First-principles data

When (cyclopentadienyl)tris(dimethylamido)hafnium adsorbed on clean Mo(110) surface (supercell area of 1.12 nm²) is calculated with r2SCAN+rVV10, the minimum interatomic distance between Hf of the adsorbed molecule and Mo of the substrate surface is 3.03 angstrom, the minimum interatomic distance between N of the adsorbed molecule and Mo of the substrate surface is 2.26 angstrom, the adsorption-induced elongation of the molecule's longest-stretched Hf-N bond is 8 % and the Bader charge of the adsorbate is -0.51 e.